DFT results

TiGeO$_{4}$ (Cmmm, orthorhombic); SevenNet-l3i5 (machine-learned potential); formation enthalpy: -2.32 eV atom⁻¹
ordered FeTe$_{1.5}$S$_{0.5}$ (Pm, monoclinic); r2SCAN meta-GGA (remark: doubtful: it includes the strain energy of another functional's geometry); formation enthalpy: -0.08 eV atom⁻¹
K2NiF4-type barium orthoplumbate; DFT (PBEsol); formation enthalpy: -2.06 eV atom⁻¹
TiGe$_{3}$O$_{8}$ (Imm2, orthorhombic); MACE-MPA-0 (machine-learned potential); formation enthalpy: -1.96 eV atom⁻¹
Mo2SeTe3 (Pm); DFT-LDA; formation enthalpy: -0.28 eV atom⁻¹
BiSbSTe2 (R3m), sheet, 1 layer; DFT-LDA; formation enthalpy: -0.14 eV atom⁻¹
ordered WGe$_{0.5}$Si$_{1.5}$ (Amm2, orthorhombic); rev-vdW-DF2 (remark: doubtful: it includes the strain energy of another functional's geometry); formation enthalpy: -0.13 eV atom⁻¹
ordered Ge$_{1.5}$Si$_{5.5}$C (Cm, monoclinic); DFT (PBE); formation enthalpy: 0.23 eV atom⁻¹
ordered CdS$_{0.5}$Te$_{0.25}$Se$_{0.25}$ (I$\bar{4}$2m, tetragonal); PET-OMat-S+D3(BJ) (machine-learned potential); formation enthalpy: -0.55 eV atom⁻¹
ordered Ge$_{0.5}$Si$_{0.5}$O$_{2}$ (C2, monoclinic); DFT-LDA; formation enthalpy: -2.44 eV atom⁻¹
cadmium tin diarsenide (CdSnAs$_{2}$) (R$\bar{3}$m, rhombohedral); DFT-LDA; formation enthalpy: -0.02 eV atom⁻¹ [observed: CdSnAs2 (I-42d): formation enthalpy = -60.7 kJ/mol]
SrGa2In2 (Imm2); PET-OMat-S (machine-learned potential); formation enthalpy: -0.33 eV atom⁻¹